DFT results

Q: What does scalar-relativistic r2SCAN give for an isolated K⁰–Pt⁰ atom pair (lowest-energy state found, ratio of the interatomic potential to the unscreened nuclear repulsion) (remark: not checked against measurements; lacks spin-orbit coupling, which matters here)?
A: The screening function (1.6 Å apart) is 0.000530, the screening function (1.8 Å apart) is 0.000106, the screening function (2 Å apart) is -8.67e-05 and the screening function (2.2 Å apart) is -0.000177.

Q: What does scalar-relativistic r2SCAN give for an isolated Ge⁰–Sb⁰ atom pair (lowest-energy state found, ratio of the interatomic potential to the unscreened nuclear repulsion) (remark: not checked against measurements)?
A: The screening function (0.7 Å apart) is 0.0234, the screening function (0.8 Å apart) is 0.0163, the screening function (0.9 Å apart) is 0.0112, the screening function (1 Å apart) is 0.00763, the screening function (1.1 Å apart) is 0.00526 and the screening function (1.2 Å apart) is 0.00366.

Task: estimate the scalar-relativistic r2SCAN result for an isolated Co⁰–Re⁰ atom pair (lowest-energy state found, ratio of the interatomic potential to the unscreened nuclear repulsion) (remark: not checked against measurements; r2SCAN's free Co atom has a configuration that isn't the lowest in CCSD(T); lacks spin-orbit coupling, which matters here).
Answer: screening function (1 Å apart) 0.00452, screening function (1.1 Å apart) 0.00292, screening function (1.2 Å apart) 0.00184, screening function (1.3 Å apart) 0.00113, screening function (1.4 Å apart) 0.000667 and screening function (1.5 Å apart) 0.000372

Q: What does scalar-relativistic r2SCAN give for an isolated Li⁰–Rh⁰ atom pair (lowest-energy state found, ratio of the interatomic potential to the unscreened nuclear repulsion) (remark: not checked against measurements)?
A: The screening function (0.8 Å apart) is 0.0244, the screening function (0.9 Å apart) is 0.0165, the screening function (1 Å apart) is 0.0109, the screening function (1.1 Å apart) is 0.00710, the screening function (1.2 Å apart) is 0.00460 and the screening function (1.3 Å apart) is 0.00299.

Q: What does scalar-relativistic r2SCAN give for an isolated O⁰–Ti⁰ atom pair (lowest-energy state found, ratio of the interatomic potential to the unscreened nuclear repulsion) (remark: not checked against measurements)?
A: The screening function (0.4 Å apart) is 0.124, the screening function (0.45 Å apart) is 0.103, the screening function (0.5 Å apart) is 0.0844 and the screening function (0.6 Å apart) is 0.0538.

Task: estimate the scalar-relativistic r2SCAN result for an isolated Ge⁰–Sr⁰ atom pair (lowest-energy state found, ratio of the interatomic potential to the unscreened nuclear repulsion) (remark: not checked against measurements).
Answer: screening function (2.2 Å apart) 6.22e-05, screening function (2.4 Å apart) -9.48e-05 and screening function (2.6 Å apart) -0.000220

Task: estimate the scalar-relativistic r2SCAN result for an isolated As⁰–Tl⁰ atom pair (lowest-energy state found, ratio of the interatomic potential to the unscreened nuclear repulsion) (remark: not checked against measurements).
Answer: screening function (0.35 Å apart) 0.0836, screening function (0.4 Å apart) 0.0660, screening function (0.45 Å apart) 0.0525, screening function (0.5 Å apart) 0.0416, screening function (0.6 Å apart) 0.0265 and screening function (0.7 Å apart) 0.0177

Q: What does scalar-relativistic r2SCAN give for an isolated B⁰–O⁰ atom pair (lowest-energy state found, ratio of the interatomic potential to the unscreened nuclear repulsion) (remark: not checked against measurements)?
A: The screening function (0.6 Å apart) is 0.0699, the screening function (0.7 Å apart) is 0.0369, the screening function (0.8 Å apart) is 0.0141, the screening function (0.9 Å apart) is -0.000877 and the screening function (1 Å apart) is -0.0102.

Task: estimate the scalar-relativistic r2SCAN result for an isolated Nb⁰–Sn⁰ atom pair (lowest-energy state found, ratio of the interatomic potential to the unscreened nuclear repulsion) (remark: not checked against measurements).
Answer: screening function (1.4 Å apart) 0.00222, screening function (1.5 Å apart) 0.00157, screening function (1.6 Å apart) 0.00109, screening function (1.8 Å apart) 0.000479, screening function (2 Å apart) 0.000123 and screening function (2.2 Å apart) -5.57e-05

Task: estimate the scalar-relativistic r2SCAN result for an isolated Sr⁰–Nb⁰ atom pair (lowest-energy state found, ratio of the interatomic potential to the unscreened nuclear repulsion) (remark: not checked against measurements).
Answer: screening function (2.2 Å apart) 4.52e-05, screening function (2.4 Å apart) -5.56e-05 and screening function (2.6 Å apart) -0.000116

Q: What does scalar-relativistic r2SCAN give for an isolated S⁰–Cu⁰ atom pair (lowest-energy state found, ratio of the interatomic potential to the unscreened nuclear repulsion) (remark: not checked against measurements)?
A: The screening function (1.1 Å apart) is 0.00578, the screening function (1.2 Å apart) is 0.00380, the screening function (1.3 Å apart) is 0.00234, the screening function (1.4 Å apart) is 0.00125, the screening function (1.5 Å apart) is 0.000462 and the screening function (1.6 Å apart) is -9.92e-05.

Task: estimate the scalar-relativistic r2SCAN result for an isolated pair of neutral Br and Os atoms (lowest electronic state found, the interaction energy over the bare nuclei's repulsion) (remark: not checked against measurements; lacks spin-orbit coupling, which matters here).
Answer: screening function (1.8 Å apart) 5.99e-05, screening function (2 Å apart) -0.000115 and screening function (2.2 Å apart) -0.000183

Q: What does scalar-relativistic r2SCAN give for an isolated Zr⁰–Re⁰ atom pair (lowest-energy state found, ratio of the interatomic potential to the unscreened nuclear repulsion) (remark: not checked against measurements)?
A: The screening function (0.35 Å apart) is 0.0818, the screening function (0.4 Å apart) is 0.0642, the screening function (0.45 Å apart) is 0.0507, the screening function (0.5 Å apart) is 0.0397, the screening function (0.6 Å apart) is 0.0252 and the screening function (0.7 Å apart) is 0.0168.

Q: What does scalar-relativistic r2SCAN give for an isolated Mo⁰–Ta⁰ atom pair (lowest-energy state found, ratio of the interatomic potential to the unscreened nuclear repulsion) (remark: not checked against measurements)?
A: The screening function (0.35 Å apart) is 0.0813, the screening function (0.4 Å apart) is 0.0637, the screening function (0.45 Å apart) is 0.0502, the screening function (0.5 Å apart) is 0.0392, the screening function (0.6 Å apart) is 0.0247 and the screening function (0.7 Å apart) is 0.0164.

Q: What does scalar-relativistic r2SCAN give for an isolated H⁰–Re⁰ atom pair (lowest-energy state found, ratio of the interatomic potential to the unscreened nuclear repulsion) (remark: not checked against measurements; lacks spin-orbit coupling, which matters here)?
A: The screening function (0.45 Å apart) is 0.0743, the screening function (0.5 Å apart) is 0.0607, the screening function (0.6 Å apart) is 0.0406, the screening function (0.7 Å apart) is 0.0272, the screening function (0.8 Å apart) is 0.0180 and the screening function (0.9 Å apart) is 0.0115.

Task: estimate the scalar-relativistic r2SCAN result for an isolated Mg⁰–Hf⁰ atom pair (lowest-energy state found, ratio of the interatomic potential to the unscreened nuclear repulsion) (remark: not checked against measurements).
Answer: screening function (0.25 Å apart) 0.165, screening function (0.3 Å apart) 0.126, screening function (0.35 Å apart) 0.0977, screening function (0.4 Å apart) 0.0773, screening function (0.45 Å apart) 0.0621 and screening function (0.5 Å apart) 0.0502